| Formula | Space group | Case | Functional | Calculated energy band gap [eV] |
|---|---|---|---|---|
| Y3Bi2S | P-3m1 | (11-20)-oriented surface, d_slab = 8.4 Å | HSEsol | 0.0 |
| Co3NiSe7S | Cm | - | r2SCAN | 0.0 |
| TiAs2-type HfSb2 | - | - | PBEsol | 0.0 |
| Pb2HgS3 | C2/m | (100)-oriented surface, d_slab = 18.0 Å | HISS+SOC | 1.4 |